First-principles data

compound & space group & case & theory & remark & result \\
\hline
In$_2$Ga$_6$As$_5$Sb$_3$ & P3m1 & Sn-for-Sb substitution ($\mathrm{Sn_{Sb}}$) (next to 1 Ga and 3 In), site fraction 1/9 & hybrid DFT (HSE06) & - & theoretical gap between filled and empty levels 0.000 eV \\
Ag7HgAl4 & C2/m & far pair & rev-vdW-DF2 & - & density of states within about 0.4 eV of the Fermi level 0.258 states/eV per atom \\
HfSn$_2$S$_3$Se$_3$ & - & neutral Sn-on-S antisite ($\mathrm{Sn_{S}}$) (next to 3 Sn) in a sheet, 27-atom supercell, elemental reference states & DFT (r2SCAN) & - & formation energy 1.60 eV \\
TiMo$_2$SiC$_4$(11$\bar{2}$0) slab & P3m1 & 6.6-Å-thick slab & DFT (PBEsol) & - & work function 4.32 eV \\
TlInSe & - & (100)-oriented slab, roughly 11 angstroms thick, using the ordered phase's crystallographic axes, outermost thallium atoms replaced by cesium & v2-sregTM & - & electron affinity 1.86 eV \\
Ti$_2$PtPdIn$_2$ & P$\bar{6}$m2 & Zn-for-In substitution ($\mathrm{Zn_{In}}$) (next to 3 Pd, 2 Pt and 6 Ti), site fraction 1/12 & hybrid DFT (HSE06) & - & substitution energy 0.05 eV \\
Ta$_3$V$_2$Mo$_3$(010) slab & Immm & 11.2-Å-thick slab & vdW-DF3-opt1 & - & density of states within about 0.2 eV of the Fermi level 0.970 states/eV per atom \\
PtS & P4$_2$/m & Co-for-Pt substitution ($\mathrm{Co_{Pt}}$) (site 3 of 3), with 12.5% cobalt & r2SCAN+rVV10 & - & net spin moment of the cell 1 μB; largest spin moment on one atom 1.122 μB \\
Zr3Pd4Sb4 & P1 & neutral Zr vacancy (11-fold site), 33-atom cell & DFT (PBEsol) & - & density of states within about 0.4 eV of the Fermi level 0.479 states/eV per atom \\
SrNiSe2 & Cmcm & - & DFT (r2SCAN) & - & volume 24.5 Å³/atom \\
Cs$_3$LaI$_6$ & P4$_2$/m & Sr-for-La substitution ($\mathrm{Sr_{La}}$), site fraction 1/4 & hybrid DFT (HSE06) & doubtful: it includes the strain energy of another functional's geometry & substitution energy 2.73 eV \\
Zr4Ru5Ga & P4/mmm & neutral Ga vacancy, 40-atom cell, from the pure elements & DFT (r2SCAN) & - & formation energy 3.22 eV \\
ScAu8Ag2 & C2/m & - & PET-MAD-S 1.6 (machine-learned potential) & - & lowest optical phonon at the zone centre (negative if imaginary) 51.49 cm⁻¹ \\
Sc2PTe2 & - & Cl substituting for Te in a sheet, 4.17% Cl & hybrid DFT (HSE06) & doubtful & work function 5.34 eV \\
Zr$_5$Te$_6$ & P$\bar{3}$m1 & Cl-for-Te substitution ($\mathrm{Cl_{Te}}$) (site 1 of 3), site fraction 1/18 & DFT (r2SCAN) & - & lattice constant a 11.76 Å; lattice constant c 7.156 Å; mean distance from the doped site to its 5 nearest neighbours 2.889 Å; change in volume per atom -0.895 % \\
CsBiN & C2/m & C substituting for N, 1 in 8 & PET-OMAD-S (machine-learned potential) & - & substitution energy 0.04 eV \\